According to DFT-LDA, polar orthorhombic (Pca21) HfO2 with Sr on 6.25% of the cation sites and Ta on 12.5% of the cation sites (stress-free, one quasi-random Hf26Ta4Sr2O64 cell, single domain, axis 1 the long one and 3 along the polarization as counted from fluorite) (remark: not checked against measurements) has a stress-form piezoelectric constant (e33) of -1.15 C m⁻², a stress-form piezoelectric constant (e31) of -1.50 C m⁻², a stress-form piezoelectric constant (e32) of -1.48 C m⁻², a stress-form piezoelectric constant (e15) of -0.06 C m⁻² and a stress-form piezoelectric constant (e24) of 0.87 C m⁻².